[r2SCAN meta-GGA] grain-boundary diffusion of Ti along the (20-21)[1-210] symmetric tilt boundary of hcp Ru (remark: this method missed its lab check): ΔE_seg (reference: most stable solute site in bulk Ru, negative = segregation favored) = -0.49 eV